At the r²SCAN+rVV10 level, MgIn2S4 (P-1, no. 2) shows a me* of 0.24 m₀.

At the r²SCAN+U level, GaWMoO6 (Pc) shows a me* of 3.00 m₀.

According to r²SCAN+U, CeTiO3Br (C2/m) has a me* of 11.00 m₀.

According to r2SCAN, Na2CrTi2S6 (C2/m, no. 12) has a me* of 1.00 m₀.

According to r2SCAN, K2Os(NO)(NO2)2Cl3 (P21/m) has a me* of 6.90 m₀.

According to r²SCAN+rVV10, CuScSnTe3 (Cmcm, no. 63) has a me* of 0.42 m₀.

At the r²SCAN+U level, CsMnF4 (P4/n, no. 85) shows a me* of 3.90 m₀.

According to r²SCAN+rVV10, Mg2AuInSe4 (I-42m) has a me* of 0.14 m₀.

According to r²SCAN+rVV10, NaGaBr4 (Pnma, no. 62) has a me* of 0.55 m₀.

According to r2SCAN, LiMgAsO4 (Cmcm, no. 63) has a me* of 0.48 m₀.

At the r2SCAN level, Tl2Pt5S6 (P21/c) shows a me* of 0.89 m₀.

At the r2SCAN level, Na2YMoO4(PO4) (Ibca, no. 73) shows a me* of 4.70 m₀.

At the r²SCAN+rVV10 level, K2MgNpSe4 (P2/m, no. 10) shows a me* of 14.00 m₀.

At the r2SCAN level, RbNaLi6Si2O8 (C2/m, no. 12) shows a me* of 0.55 m₀.

At the r²SCAN+rVV10 level, SrCaCuO2Br2 (I4mm, no. 107) shows a me* of 1.20 m₀.

According to r²SCAN+rVV10, PaCl4 (I4_1/a, no. 88) has a me* of 13.00 m₀.